According to DD-r²SCAN, an interstitial Zn atom in zinc-blende SiGe (ordered alloy, total magnetic moment 1 μB for q = +1 and 0 μB for q = 0) (remark: such values missed their lab check) has an energy released on relaxing charge state +1 from the equilibrium geometry of charge state 0 to its own of 0.02 eV, a mean number of phonons emitted (Huang–Rhys factor) on relaxing in charge state +1 from the charge 0 geometry of 0.72, a ħω_eff, charge state q = +1, along the +1/0 configuration coordinate of 26 meV, an energy released on relaxing charge state 0 from the equilibrium geometry of charge state +1 to its own of 0.02 eV, a mean number of phonons emitted (Huang–Rhys factor) on relaxing in charge state 0 from the charge +1 geometry of 0.69 and a ħω_eff, charge state q = 0, along the +1/0 configuration coordinate of 25 meV.

At the DD-r²SCAN + one-dimensional multiphonon theory with HSE06 coupling level, a Cu-for-Hf substitution in monoclinic HfO2 (overall spin moment 1 μB when the defect charge is 0, 2 μB when it is -1, metastable arrangement when it is 0) (remark: the same atoms are lower as another defect; may be a broken-symmetry spin state; the spin is unsure; the host also self-traps holes; from an extrapolated curve; other routes probably dominate; such values missed their lab check badly, and real capture can be far faster) shows a σ_p(T = 300 K) for direct multiphonon capture of a hole at a defect of charge -1 of 2.9e-15 cm².

At the r²SCAN + T-matrix and Boltzmann transport level, an Y-for-B substitution in zinc-blende BN (with 1 × 10²⁰ cm⁻³ of charge-neutral defects) (remark: this method missed its lab check) shows an average defect scattering rate of 3 THz phonons from the force-constant difference alone of 1.8 ns⁻¹, an average defect scattering rate of 4 THz phonons from the force-constant difference alone of 7.0 ns⁻¹, an average defect scattering rate of 6 THz phonons from the force-constant difference alone of 73 ns⁻¹, an average defect scattering rate of 8 THz phonons from the force-constant difference alone of 500 ns⁻¹, an average defect scattering rate of 12 THz phonons from the force-constant difference alone of 210 ns⁻¹ and an average defect scattering rate of 16 THz phonons from the force-constant difference alone of 150 ns⁻¹.

According to HSE06 on r²SCAN geometries, an O atom (bonded to 2 In and 1 Zn; 3.11 Å from the defect) at an O vacancy (charge +2; the missing O was bonded to 2 In and 2 Zn; nearest metals In at 2.0 Å, Zn at 2.4 Å, In at 2.7 Å, Zn at 2.8 Å and In at 3.4 Å) in amorphous In-Ga-Zn oxide (In:Ga:Zn = 4:1:1) (remark: such values missed their lab check; a learned potential made the glass; includes a lasting rearrangement of the glass) has a ¹⁷O C_Q of 6.92 MHz.

At the LAK on r²SCAN geometries level, an O atom (bonded to 2 In and 2 Ga; 3.58 Å from the defect) at an O vacancy (charge 0; the missing O was bonded to 3 In; nearest metals In at 1.9 Å, In at 2.1 Å, In at 2.4 Å, Ga at 3.3 Å and Ga at 3.6 Å) in low-density amorphous structure of InGaZnO4 at 4.75 grams per cubic centimetre (remark: such values missed their lab check; a learned potential made the glass) shows a ¹⁷O C_Q of 2.95 MHz.

At the r²SCAN + transition-state theory with r²SCAN vibrations level, PtAl2 in Fm-3m (0.2 atomic percent excess platinum) (remark: this method missed its lab check on diffusion in compounds; a lower path may exist) shows an Arrhenius activation energy of the Pt net-transport diffusion coefficient (not the tracer one) at 300 °C of 2.58 eV, a log10 D_Pt (cm²/s) at 100 °C, net transport, not tracer of -38.1, a log10 D_Pt (cm²/s) at 300 °C, net transport, not tracer of -25.9, a log10 D_Pt (cm²/s) at 400 °C, net transport, not tracer of -22.5, a D_0 of Pt for net transport (not tracer diffusion) of 0.0006 cm²/s and an activation volume describing the pressure dependence of the net-transport, non-tracer diffusivity of Pt of 0.42 atomic volumes.

According to PBEsol + Landauer transport, the CoSi/Cl/CoSi stack ((001)-oriented B20 leads, 7.8 Cl atoms/nm²) (listed in order from bottom to top, close-packed rows aligned in plane) (remark: the same calculation in r2SCAN missed its lab check on sharp joins of pure metals; an idealized interface; sensitive to the cell, as the crystal has few channels; its magnetic state is unsure) has a specific resistance (resistance × area) of 64.5 fΩ m², an average reflection probability R of 82.8 % and a Landauer conductance divided by cross-sectional area of 0.01284 ×10¹⁵ S/m².

At the r2SCAN meta-GGA level, an interstitial H atom adjacent to a C self-interstitial in 4H-SiC in P6_3mc (global-minimum configuration found for each charge state) (remark: not checked against measurements) shows a lowest of the three principal elastic dipole components, charge +1, Fermi level pinned to the VBM (positive = lattice dilation) of 11.8 eV, an intermediate principal value of the force dipole tensor (elastic dipole, positive for dilation of the crystal) in the +1 charge state, E_F at the valence band top of 15.3 eV and a largest principal value of the elastic dipole tensor in charge state +1 with the Fermi level at the VBM (positive for lattice expansion) of 30.9 eV.